Computed values

| Compound | Symmetry | System | Functional | Remark | Result |
|---|---|---|---|---|---|
| zinc-blende indium phosphide | - | complex formed by a tin substitutional on indium and a carbon substitutional on phosphorus, charge 0, C3v symmetry, local vibrational mode: the 2nd highest of 2, 2-fold degenerate | DFT (r2SCAN) | - | harmonic wavenumber 501 cm-1; harmonic wavenumber (64-site cell, one k-point) 502 cm-1; harmonic wavenumber (¹³C in place of ¹²C at the defect's C) 482 cm-1 |
| adsorbate-free α-Al$_2$O$_3$(0001) | - | band of the rock of CH3 bonded to N (the 3rd highest in wavenumber of 4 such; one mode per cell) at the reacting site after the step SiMe2(NMe2)2 → SiMe2(NMe2)* + NMe2*, slab model with a cell area of 1.4 nm² | r2SCAN+rVV10 | such values missed their lab check in r2SCAN+rVV10; other bonds also changed, which the equation doesn't show; the product may have lower forms | harmonic wavenumber 1195 cm-1; harmonic wavenumber with D in place of H 981 cm-1 |
| hydroxylated α-cristobalite SiO$_2$(101) (single silanols, 4.9 OH/nm²) | - | band of the antisymmetric C-H stretch of CH3 bonded to In (4 modes per cell) at the reacting site after the step Hf-O-H* + InMe3 → Hf-O-InMe2* + CH4 (earlier: HfCl4 binds at O-H and loses Cl as HCl, then H2O replaces the grafted group's Cl with OH, releasing HCl (three times)), slab model with a cell area of 1.6 nm² | DFT-PBEsol | such values missed their lab check in r2SCAN+rVV10; noisy force constants; the product may have lower forms | harmonic wavenumber (intensity-weighted mean) 3070 cm-1 |
| hydroxylated monoclinic HfO2(-111), with 2.3 terminal OH and 2.3 bridging OH per nm² | - | band of the bend of OH bonded to two Hf (the 2nd highest in wavenumber of 3 such; one mode per cell) at the reacting site after the step O-H* + HfBr4 → O-HfBr3* + HBr, 1.3 nm² cell | rev-vdW-DF2 | such values missed their lab check in r2SCAN+rVV10; the product may have lower forms | harmonic wavenumber 933 cm-1 |
| monoclinic zirconium dioxide | - | complex formed by a nitrogen substitutional on oxygen and an aluminum substitutional on zirconium, charge +2, at a 3-fold site of O, C1 symmetry, local vibrational mode: the only one | DFT (r2SCAN) | its lab check passed, but had no case like this | harmonic wavenumber 985 cm-1; harmonic wavenumber (¹⁵N in place of ¹⁴N at the defect's N) 967 cm-1; harmonic wavenumber (¹⁸O in place of ¹⁶O at an O 1.42 Å from the defect's N) 971 cm-1 |
| Ge(100)-(2×1):H,SH (one of each per dimer, SH at the same end of every dimer in a row) | - | band of the symmetric C-H stretch of CH3 bonded to N (6 modes per cell) at the reacting site after the step S-H* + Hf(NMe2)4 → S-Hf(NMe2)3* + HNMe2, slab model with a cell area of 1.3 nm² | DFT-PBEsol | the product may have lower forms | harmonic wavenumber (intensity-weighted mean) 2867 cm-1 |
| Si$_{0.5}$Ge$_{0.5}$(100) with every dimer's Si capped by OH and its Ge by H, the OH groups on alternate sides of the row | - | band of the skeletal bend at Hf bonded to three N and O (mixed with the torsion of CH3 bonded to N; skeletal bend at N bonded to two C and Hf; one mode per cell) at the reacting site after the step O-H* + Hf(NMe2)4 → O-Hf(NMe2)3* + HNMe2, slab model with a cell area of 1.2 nm² | DFT-PBEsol | one random arrangement of the alloy; the product may have lower forms | harmonic wavenumber 290 cm-1 |
| wurtzite gallium nitride | P6$_3$mc, No. 186 | complex formed by a fluorine substitutional on nitrogen and a beryllium substitutional on gallium, charge -1, C1 but nearly Cs symmetry, local vibrational mode: the 2nd highest of 4, in a phonon gap | DFT (r2SCAN) | its lab check passed, but had no case like this | harmonic wavenumber 479 cm-1 |
| zinc-blende cadmium telluride | F$\bar{4}$3m, No. 216 | complex formed by a missing cadmium atom and a fluorine substitutional on tellurium, charge -1, Cs symmetry, local vibrational mode: the highest of 2, an asymmetric Cd-F-Cd stretch | PBEsol at r2SCAN's lattice | - | harmonic wavenumber (64-site cell, one k-point) 327 cm-1 |
| clean Mo(110) | - | band of the rock of CH3 bonded to N (the highest in wavenumber of 4 such; one mode per cell) at the reacting site after the step SiMe3(NMe2) → SiMe3* + NMe2*, slab model with a cell area of 1.1 nm² | DFT-PBEsol | such values missed their lab check in r2SCAN+rVV10; the product may have lower forms | harmonic wavenumber 1147 cm-1 |
| clean (001) surface of Si$_{0.25}$Ge$_{0.75}$, 2×1-reconstructed | - | band of the symmetric As-H stretch of AsH2 bonded to Si (one mode per cell) at the reacting site after the step AsH3(g) → AsH2* + H* (at the two atoms of one dimer (bare Si and bare Si)), slab model with a cell area of 2.5 nm² | DFT-PBEsol | the product may have lower forms | harmonic wavenumber 2062 cm-1 |
| 4H-silicon carbide | - | complex formed by a carbon self-interstitial and a sulfur substitutional on carbon, 4H polytype, charge +1, C1 symmetry, local vibrational mode: the 2nd highest of 2 found about its light atoms, mainly a stretch of Si-C | HSE06 at r2SCAN's lattice | may lie within the host's longitudinal optical band | harmonic wavenumber 987 cm-1 |
| β-phase Si$_3$N$_4$ (0001) surface with areal densities of 6.0 NH$_2$/nm² and 6.0 NH/nm² | - | band of the rock of NH2 bonded to Hf and N (mixed with the twist of NH2 bonded to Hf and N; one mode per cell) at the reacting site after the step N-HfCl3* + N2H4 → N-HfCl2(NHNH2)* + HCl (earlier: HfCl4 binds at N-H and loses Cl as HCl), slab model with a cell area of 1.5 nm² | r2SCAN+rVV10 | such values missed their lab check in r2SCAN+rVV10; the product may have lower forms; less sure, as it couples to atoms that were held | harmonic wavenumber 571 cm-1; harmonic wavenumber with D in place of H 424 cm-1 |
| α-quartz germania | P3$_1$21, No. 152 | phosphorus substitutional on germanium, charge +1, C2 symmetry, local vibrational mode: the 3rd highest of 9 | PBEsol at r2SCAN's lattice | its lab check passed, but had no case like this | harmonic wavenumber 1044 cm-1 |
| amorphous InGaZnO$_4$ surface model (OH coverage = 6.9 nm⁻²) | - | band of the Al-O stretch of OH bonded to Al and In (mixed with the Al-O stretch of OH bonded to Al and Zn; one mode per cell) at the reacting site after the step O-AlCl2* + H2O → O-AlCl(OH)* + HCl (earlier: AlCl3 monomer binds at O-H and loses Cl as HCl), slab model with a cell area of 1.2 nm² | rev-vdW-DF2 | such values missed their lab check in r2SCAN+rVV10; one small patch, and a learned potential made the glass; the product may have lower forms | harmonic wavenumber 644 cm-1 |
| zinc-blende aluminum arsenide | F$\bar{4}$3m, No. 216 | complex formed by hydrogen at an interstitial site and a carbon substitutional on arsenic, charge -2, C2v symmetry, local vibrational mode: the 2nd highest of 14 | PBEsol at r2SCAN's lattice | - | harmonic wavenumber (64-site cell, one k-point) 1118 cm-1 |